First-principles data

[scalar-relativistic Hartree-Fock] isolated neutral Se–Sn diatomic system, lowest-energy state found, with respect to the isolated atoms (remark: not checked against measurements): interaction energy ΔE_int at 2.2 Å = -2.131 eV
[r2SCAN + Boltzmann transport with electron-phonon scattering] Li₂PdAl (No. 216) (remark: this method missed its lab check): resistivity due to electron-phonon scattering at 295 K = 7.47 μΩ cm, electron mean free path λ at 295 K, from the ρλ product and the phonon-limited resistivity = 11.0 nm
[ωB97M-V//ωB97X-D3(BJ)] gas-phase dissociation Al2Cl6⁺ → AlCl3⁺ + AlCl3 (remark: not checked against measurements): dissociation energy at 0 K = 1.81 eV
[r2SCAN+rVV10] a-Al₂O₃ with 7.2 F atoms/nm², etch step HBr(g) → Br (on 1 Al) + H (on 1 O) (HBr splitting its H-Br bond, starting over Al and O), 1.11 nm² surface cell (remark: one patch of a glass that a learned potential made; the surface is metastable, as it has a lower form): ZPE correction to Ea (adsorbed state → TS) = -0.05 eV, zero-point energy difference, transition state minus isolated reactants = -0.01 eV, ZPE correction to the reactant adsorption energy = 0.04 eV
[hybrid DFT (HSE06)] amorphous HfO₂/amorphous Al₂O₃ heterostructure, O atom (bonded to 2 Al at 1.85 to 1.91 Å and 2 Hf at 2.16 to 2.24 Å; 0.2 Å into the amorphous HfO2 from the interface) in a stack (remark: one small model of the interface): IAO-derived net atomic charge q(O) in the ground state = -0.83 e
[RPBE//rev-vdW-DF2] reaction Ti(N(CH3)2)2Cl2(g) + 3 SiH3N(CH3)2(g) → TiSi2(s) + 5 CH3NCH2(g) + SiCl2(g) + 7 H2(g) (remark: this method missed its lab check, putting depositions too far uphill): electronic energy change of the reaction, ΔE = 7.51 eV, Gibbs free energy change at 200 °C for gaseous reactants and products each at 1 bar = 0.93 eV, Gibbs free energy change at 300 °C for gaseous reactants and products each at 1 bar = -0.21 eV, Gibbs free energy change at 400 °C for gaseous reactants and products each at 1 bar = -1.36 eV
[rev-vdW-DF2] CN on O/Ru(0001) at an O precoverage of 9.8 atoms/nm², surface cell area 1.02 nm²: sum of net atomic Bader charges over the adsorbate = -0.61 e, adsorbate-induced work function change = 0.14 eV, harmonic ν_max of the adsorbate = 1771 cm^-1
[r2SCAN+rVV10] Sc(MeCp)3 adsorbed on α-cristobalite SiO2(101) with 4.9 single silanols per nm², coverage 0.61 × 10¹⁴ cm⁻², molecular state (remark: partly dissociated, with a bond stretched by over 18%): surface deformation energy = 0.28 eV, molecular deformation energy on adsorption = 0.52 eV, interaction energy between the deformed adsorbate and the deformed surface = -1.97 eV, non-local dispersion part of the adsorption energy = -0.62 eV
[ωB97M-V//ωB97X-D3(BJ)] gas-phase reaction MoCl5 + cyclo[OSiH2OSiH2OSiH2OSiH2] → Mo(OSiH2OSiH2OSiH2OSiH2Cl)Cl4, second reactant: a molecular model of a siloxane ring of four Si; surface modeled: silica (remark: not checked against measurements): enthalpy of reaction at 298 K = -43.8 kJ/mol, reaction Gibbs energy ΔrG at 100 °C and 1 bar = 22.5 kJ/mol, reaction Gibbs energy ΔrG at 200 °C and 1 bar = 41.2 kJ/mol, reaction Gibbs energy ΔrG at 300 °C and 1 bar = 59.7 kJ/mol, reaction Gibbs energy ΔrG at 400 °C and 1 bar = 78.1 kJ/mol
[scalar-relativistic LDA] isolated neutral Ca–Y diatomic system, lowest-energy state found, with respect to the isolated atoms (remark: not checked against measurements): interaction energy ΔE_int at 2 Å = 2.334 eV, interaction energy ΔE_int at 2.2 Å = 0.859 eV, interaction energy ΔE_int at 2.4 Å = 0.107 eV, interaction energy ΔE_int at 2.6 Å = -0.353 eV, interaction energy ΔE_int at 2.8 Å = -0.636 eV
[r2SCAN+rVV10//rev-vdW-DF2] the reaction Al(CH3CH(CH2)CH3)Br2* → AlBr2* + CH3CH(CH2)CH3* on Al-terminated γ-TiAl(110) (remark: the same calculation in rev-vdW-DF2 missed its lab check; the saddle has no imaginary mode on a rigid slab; the slab's lower magnetic state isn't used): barrier height from the adsorbed reactant to the transition state = 0.32 eV, transition-state energy relative to the gas-phase reactant = -1.74 eV
[r2SCAN+rVV10//rev-vdW-DF2] MoO₂I_ads on molybdenum (321) (remark: the same calculation in rev-vdW-DF2 missed its lab check; some starts fell apart, so it may be short-lived): adsorption energy E_ads (negative = bound) = -7.42 eV, formation energy ΔEf with respect to solid molybdenum and gaseous HI, H₂O and H₂ = -5.52 eV
[r2SCAN+rVV10] surface-fluorinated (1̄11)-oriented monoclinic HfO₂ (fluorine areal density 18.3 nm⁻²), C atom (bonded to 2 C and N) of intact adsorbed aniline, areal coverage of 0.76 per square nanometer (remark: the surface is metastable, as it has a lower form; a bond of the surface opens): d_C-C = 1.39 Å, C-N bond distance = 1.45 Å, Δz above the uppermost heavy atom of the adsorbate-free surface = 0.9 Å
[PBEsol + Boltzmann transport with a constant relaxation time] CaIn (No. 221), geometry optimized at the r²SCAN level (remark: the same calculation in r2SCAN missed its lab check on Hall coefficients for a constant mean free path; the lattice has imaginary phonons at 295 K in one or more functionals; the mean Hall coefficient's sign depends on the scattering that is assumed): normal Hall coefficient at 295 K (low field, negative for n-type conduction) = -0.025 ×10⁻¹⁰ m³/C
[r2SCAN + SOC + Boltzmann transport with a constant mean free path] Sr₃In₁₁ (No. 71), r2SCAN-relaxed structure, a < b < c (remark: the same calculation in r2SCAN missed its lab check): nH(295 K) from the magnitude of the mean Hall coefficient = 8.92 ×10²² cm⁻³, μH(295 K) per nm of mean free path = 0.317 cm²/Vs
[HSE06 on r2SCAN geometries] InGaZnO₄ in the amorphous state, Zn atom (bonded to 4 O; 2.55 Å from the defect) at an O vacancy (charge +2; the missing O was bonded to 2 In and 2 Zn; nearest metals Zn at 2.2 Å, In at 2.3 Å, In at 2.4 Å, Zn at 2.5 Å and Zn at 3.4 Å) (remark: such values missed their lab check; a learned potential made the glass): nuclear quadrupole coupling constant C_Q of ⁶⁷Zn = 28.4 MHz